With LDA, we obtain for TaNb3C2Sb2 [P3m1] (remark: doubtful: it includes the strain energy of another functional's geometry) a formation energy per atom of -0.45 eV/atom.